First-principles data

Within transition-state theory on rev-vdW-DF2//r²SCAN+rVV10, the reaction N-H* + AlEt3 → N-AlEt2* + C2H6 (first ligand exchange) on β-Si3N4(0001) with 6.0 NH2 and 6.0 NH per nm² (1.50 nm² cell) (remark: r2SCAN+rVV10 missed its lab check on barriers) is found to have a log10 of the rate coefficient in s⁻¹ for crossing the barrier out of the adsorbed state at 100 °C of -0.9, a log10 of the rate coefficient in s⁻¹ for crossing the barrier out of the adsorbed state at 200 °C of 2.0, a log10 of the rate coefficient in s⁻¹ for crossing the barrier out of the adsorbed state at 300 °C of 3.8 and a log10 of the rate coefficient in s⁻¹ for crossing the barrier out of the adsorbed state at 400 °C of 5.1.

Within PBEsol + transition-state theory with r²SCAN vibrations, Ti5Si3 (space group P63/mcm) (stoichiometric crystal) (remark: the same calculation in r2SCAN missed its lab check on diffusion in compounds; a lower path may exist) is found to have an activation energy for net-transport (non-tracer) diffusion of whole formula units along the c axis at 300 °C of 3.95 eV, a log10 Dc of whole formula units (Dc in cm²/s, net transport along c, not tracer) at 100 °C of -52.4, a log10 Dc of whole formula units (Dc in cm²/s, net transport along c, not tracer) at 300 °C of -33.7 and a log10 Dc of whole formula units (Dc in cm²/s, net transport along c, not tracer) at 400 °C of -28.6.

Within transition-state theory on optB88-vdW//r²SCAN+rVV10 (no better than guessing on published processes), the initial uptake of MoO2Cl2 after the inhibitor acetylacetone (enol) (100 Pa; a layer with a one-molecule gap in each cell wherever it stays) on bare Mo(110) vs. hydroxylated m-ZrO2(-111), σ(μ-OH) = 4.5 nm⁻² (partial pressure of the precursor: 10 Pa) (remark: r2SCAN+rVV10 missed its lab check on sticking probabilities; first steps on ideal surfaces, not a film's selectivity; this approach missed its lab check on selectivity; uptake on Mo(110) may be too high; uptake on ZrO2 is rough) is found to have a log10 of the relative uptake rate on Mo(110) versus ZrO2 at 250 °C of 0.0 and a log10 of the relative uptake rate on Mo(110) versus ZrO2 at 400 °C of 0.0.

Within DD-r²SCAN, W substituting for Ga in 3C-GaP (spin state with total moment 2 μB for defect charge +1 and 1 μB for defect charge 0) (remark: such values missed their lab check) is found to have an emission bandwidth at 0 K for electron capture by a center of charge +1 of 0.12 eV and a free-to-bound emission linewidth at 0 K (hole capture in charge state 0) of 0.12 eV.

Within RPBE ΔSCF on r²SCAN+rVV10 geometries, an S atom (in F3S, which has no bond to the surface; bonded to 3 F) of reacted SF6 (split into F3S (with no bond to the surface) and 3 × F (on Cu)) on clean Cu(111) surface (surface coverage 1.14 nm⁻²) (remark: its lab check passed, but had no case like this; other products may be lower; a charge-transfer final state, so the main line may lie higher) is found to have a S 2p3/2 core-level binding energy relative to EF (calibrated against one experimental peak) of 168.43 eV.

Within B2GP-PLYP-D3(BJ)//ωB97X-D3(BJ), the gas-phase dissociative electron attachment e⁻ + ZrF4(py) → ZrF3(py)⁻ (rearranged) + F (py: pyridine) (remark: not checked against measurements) is found to have a thermodynamic threshold energy at 0 K of 4.95 eV.

Within ωB97X-D3(BJ), gaseous SnMe3(OAc) (name: (acetato)trimethyltin) is found to have an E_ZPE of 4.364 eV.

Be migration by the vacancy mechanism in wurtzite GaN (space group P63mc) (path: the lowest for long-range travel within one plane, on Ga's site, paired with a vacancy of Ga, charge -4) was studied in r²SCAN (remark: the pair may not be bound; a rival form or path lies close; not checked against measurements), where its ΔP_min, lowest principal value of the transition-state elastic dipole tensor less the orientational average of the ground-state one (P > 0 for expansion) equals 3.3 eV, its intermediate principal value of the saddle-point elastic dipole tensor relative to the orientation-averaged ground state (positive = expansive) equals 7.9 eV and its largest principal value of the saddle-point elastic dipole tensor relative to the orientationally averaged ground-state dipole tensor (positive for lattice expansion) equals 10.9 eV.

Within PBEsol at r²SCAN's lattice, a defect pair of a Zr vacancy and a H interstitial in monoclinic ZrO2 (space group P2_1/c) (charge -3, C1 symmetry, local vibrational mode: the highest of 2, mainly a stretch of O-H) (remark: the structure may be metastable in r2SCAN; rough, as the stretch pulls hard on its neighbours) is found to have an ω_harm of 3029 cm-1.

Within ωB97M-V/SMD//B3LYP-D4, the first transition state in the aqueous cleavage of the Ge-Ge bond of Ge(GeH3)(SiH3)(OH)-GeH3 (a cluster model of SiGe) by F⁻ (3 further explicit waters, etchant at 1 mol/L, direct path with no adduct; at this point: Ge-F forms and Ge-Ge breaks) (remark: the vibrations don't confirm a saddle) is found to have a Wiberg bond order between the central Ge and the leaving Ge of 0.24, a charge of the central Ge in Knizia's intrinsic atomic orbital scheme of 0.84 e, a leaving-germanium IAO charge of -0.29 e and a Wiberg bond order of the Ge–F bond being formed of 0.52.

the step in which adsorbed TaI5 and adsorbed AlCl2 react to give adsorbed TaI4 and adsorbed AlCl2I on Al-terminated Al3Ta(110) was studied in RPBE//rev-vdW-DF2 (remark: this method puts whole depositions too far uphill), where its ΔE_rxn (species adsorbed separately) equals -1.56 eV.

the gas-phase reaction Co2(CO)8 → 2 Co(CO)4 was studied in ωB97M-V//PBE0-D3(BJ) (remark: not checked against measurements; unsure, as CCSD(T) disagrees; the dimer is a loose pair), where its ΔH_298K of dissociation equals 59.0 kJ mol⁻¹, its ΔrG (298 K, 1 bar) equals -6 kJ mol⁻¹, its ΔrG (500 K, 1 bar) equals -53 kJ mol⁻¹ and its ΔrG (700 K, 1 bar) equals -99 kJ mol⁻¹.